Simulation summary

PBEsol gives the (110) surface of Cs2NiO2 (I4/mmm) (9.2 Å film) a VBM depth below vacuum of 3.71 eV.